Task: estimate the rev-vdW-DF2//r²SCAN+rVV10 result for the reaction Cl* + RuO4 → RuO4Cl* (bound by one of its O in the place of that Cl) on α-cristobalite SiO2(101) surface with 4.9 Cl atoms per nm² (lateral cell area: 1.63 nm²) (remark: not checked against measurements).
Answer: ΔE, separated reactants → adsorbed products 0.31 eV

Q: What does r²SCAN+rVV10 give for the reaction Ru(tmm)(CO)3 → Ru(tmm)(CO)2* + CO* (Ru(tmm)(CO)3 = tricarbonyl(trimethylenemethane)ruthenium) at a full inhibitor layer of dichlorodimethylsilane (bound by SiMe2Cl2 → SiC2H6Cl* + Cl*; 1.7 per nm²) on bare TiN(100) (1.78 nm² cell) (remark: not checked against measurements)?
A: The ΔE, separated reactants → adsorbed products is -0.14 eV.

Q: What does ωB97M-V//r²SCAN+rVV10 give for the reaction O-H* + HfCl4 → O-HfCl3* + HCl at a full inhibitor layer of butanethiol (bound by BuSH + OH* → C4H9S* + H2O; 3.8 per nm²) on hydroxylated monoclinic HfO2(-111), with 2.3 terminal OH and 2.3 bridging OH per nm² (1.31 nm² cell) (remark: not checked against measurements; other bonds change too)?
A: The E(separated products) − E(separated reactants) is -0.42 eV.

Q: What does optB88-vdW//r²SCAN+rVV10 give for the reaction HfCp(NMe2)3 → Hf(NMe2)3* + C5H5* (HfCp(NMe2)3 = (cyclopentadienyl)tris(dimethylamido)hafnium) on Ru(0001) with O adatoms occupying 25% of the hcp hollow sites in a (2×2) array (lateral cell area: 1.01 nm²) (remark: not checked against measurements)?
A: The reaction energy to the adsorbed products relative to the separated reactants (annealed surface) is -2.62 eV.